Simulation summary

β-TaNO, +0.75% strain applied along the [100] axis by PBE -> electron effective mass 0.87 mₑ
monoclinic Bi4K2S7 (space group C2/c) by r2SCAN -> electron effective mass 0.98 mₑ
Ca3SnTi2O9 (space group Cmmm) by PBEsol -> electron effective mass 1.20 mₑ
monoclinic ordered Zr0.6Ti0.4O2 (space group C2/m) by SCAN (remark: doubtful) -> electron effective mass 2.68 mₑ
GaAl6N7 (space group R3m), -0.5% biaxial strain in the (0001) plane by PBEsol -> electron effective mass 0.38 mₑ
monoclinic ordered Na0.5Li0.5IrO2 (space group P2/m), (010)-plane biaxial strain: +2.4%, cell clamped out of plane by PBE -> electron effective mass 1.05 mₑ
rhombohedral Pb3SrS2Se2 (space group R-3m) by PBEsol -> electron effective mass 0.18 mₑ
rock salt MgO, (001)-plane biaxial strain: +3%, cell clamped out of plane by r2SCAN -> electron effective mass 0.35 mₑ
orthorhombic PbGe2Te3 (space group Immm) by PBEsol -> electron effective mass 0.11 mₑ
trigonal ordered GaP0.5As0.5 (space group P3m1), (0001) in-plane biaxial strain of +3% by GLLB-SC -> electron effective mass 0.13 mₑ
Ga5PAs4 (space group R3m), +1.5% biaxial strain in the (0001) plane, other dimensions held by r2SCAN -> electron effective mass 0.06 mₑ
PtZrS2Se2, sheet, strained -0.75% along both in-plane axes by PBEsol -> electron effective mass 0.41 mₑ